Calculated properties

| crystal | system | theory | remark | result |
|---|---|---|---|---|
| MgAl₂O₄ (amorphous) | reaction Mg-O + HF → Mg-F + H-O of one molecule with one Mg-O bond, for cleavage of one typical Mg–O bond of length 2.2 Å, Mg center bound to 5 O, departing O bound to 2 Al and 2 Mg, angles at O of 90°, 95° and 106° to the bond | r2SCAN+rVV10 | a learned potential made the glass | calculated gamma-point energy gap of the simulation cell before exposure to the molecule 4.18 eV |
| 4H-CSi | Mg-S pair (MgSi–SC), lowest-energy configuration for each charge state | HSE06 | not checked against measurements | donor level (+1/0) above Ev 0.47 eV; pressure coefficient of ε(+1/0) − EV 1 meV/GPa; linear pressure coefficient of E_CBM − ε(+1/0) 2 meV/GPa |
| pristine Nb(110) | ordered monolayer of the carboxylic acid C7H6O2 (R-COOH → RCOO* + ½ H2, R = phenyl), areal density 5.21 nm⁻², 2-molecule supercell | r2SCAN+rVV10 on rev-vdW-DF2 geometries | not checked against measurements; a carboxylate has bent over, and binds through its carbon too | grafting energy per molecule from the vapour onto the ungrafted surface (favourable when negative) -3.36 eV |
| Ta on S's site in free-standing monolayer 2H-MoS2 | - | dielectric-dependent range-separated hybrid r2SCAN | such values missed their lab check | donor level (+1/0) above Ev 1.53 eV; donor level (+1/0) below Ec 1.22 eV; position of the +1/0 defect transition level relative to E_vac -5.13 eV; acceptor level (0/−1) above Ev 2.58 eV; acceptor level (0/−1) below Ec 0.18 eV; position of the 0/-1 defect transition level relative to E_vac -4.08 eV |